Calculated properties

GGA-PBEsol predicts that RhNaS$_2$ [P-3m1] (+2% uniaxial deformation along [11-20], cell otherwise fixed) has a strain energy E$_s$ of 3.314 meV atom⁻¹ and a uniaxial stress (tension positive) of 3.003 GPa.

Stillinger-Weber (force field) gives ordered Hg$_{0.4}$Zn$_{0.6}$S$_{0.2}$Se$_{0.8}$ [R3m] (ε$_{biax}$ = +3.6% in the (11-20) plane) a strain energy E$_s$ of 20.13 meV atom⁻¹ and a mean in-plane stress σ$_∥$ (positive = tensile) of 3.559 GPa.

GGA-PBEsol gives GaO [Imm2] (uniaxially strained by -1% along [010]) a strain energy E$_s$ of 0.444 meV atom⁻¹ and a uniaxial stress (tension positive) of -0.927 GPa.

PET-MAD-S 1.6 (machine-learned potential) gives SnGe$_5$S$_2$Te$_4$ [Cm] (uniaxially strained by -1% along [100]) a strain energy E$_s$ of 0.135 meV atom⁻¹ and a uniaxial stress (tension positive) of -0.253 GPa.

r2SCAN+D3(BJ)-ATM gives ZnCu$_2$I$_4$ [I-42m] (uniaxially strained by -1% along [100]) a strain energy E$_s$ of 0.204 meV atom⁻¹ and a uniaxial stress (tension positive) of -0.212 GPa.

r²SCAN gives AlAgS$_2$ [P3m1] (+2.25% shear deformation between [0001] and [11-20]) a strain energy E$_s$ of 0.631 meV atom⁻¹ and a shear stress component of 0.508 GPa.

rMS-RPBEl predicts that Cs$_3$TeO$_4$F [P-43m] (ε$_{biax}$ = +3% in the (111) plane) has a strain energy E$_s$ of 3.088 meV atom⁻¹ and a mean in-plane stress σ$_∥$ (positive = tensile) of 0.623 GPa.

SevenNet-0 (machine-learned potential) gives NbZrN$_2$ [P4/mmm] (+1.12% shear deformation between [110] and [001]) a strain energy E$_s$ of 0.155 meV atom⁻¹ and a shear stress component of 0.379 GPa.

GGA-PBEsol gives Cu$_2$ThK$_2$S$_4$ [C2/m] (ε$_{biax}$ = +1.5% in the (100) plane) a strain energy E$_s$ of 2.576 meV atom⁻¹ and a mean in-plane stress σ$_∥$ (positive = tensile) of 1.188 GPa.

r²SCAN gives Al$_2$Ca$_3$As$_4$ [C2/c] (ε$_{biax}$ = +1.2% in the (010) plane) a strain energy E$_s$ of 2.365 meV atom⁻¹ and a mean in-plane stress σ$_∥$ (positive = tensile) of 1.261 GPa.

r2SCAN+D3(BJ) predicts that monoclinic Sb2SSeTe [P2_1/m, no. 11] (+3% biaxial strain in the (010) plane, other dimensions held) has a strain energy E$_s$ of 5.276 meV atom⁻¹ and a mean in-plane stress σ$_∥$ (positive = tensile) of 0.797 GPa.

r²SCAN predicts that ordered K$_{1.5}$Na$_{0.5}$Mo$_{0.5}$W$_{0.5}$O$_4$ [P3m1] (uniaxially strained by +1% along [11-20]) has a strain energy E$_s$ of 0.217 meV atom⁻¹ and a uniaxial stress (tension positive) of 0.407 GPa.

PET-OMAD-S (machine-learned potential) gives Pt2Mo-type Ni$_2$V (uniaxially strained by +1% along [001]) a strain energy E$_s$ of 1.028 meV atom⁻¹ and a uniaxial stress (tension positive) of 2.844 GPa.

WC predicts that fluorite CaF$_2$ (uniaxially strained by -0.75% along [110]) has a strain energy E$_s$ of 0.350 meV atom⁻¹ and a uniaxial stress (tension positive) of -0.744 GPa.

GGA-PBEsol gives Ti2CSi [P63/mmc] (+1.5% biaxial strain in the (0001) plane) a strain energy E$_s$ of 5.905 meV atom⁻¹ and a mean in-plane stress σ$_∥$ (positive = tensile) of 4.827 GPa.

LDA predicts that ScAuGe [F-43m] (-0.8% uniaxial strain along [111]) has a strain energy E$_s$ of 0.659 meV atom⁻¹ and a uniaxial stress (tension positive) of -1.327 GPa.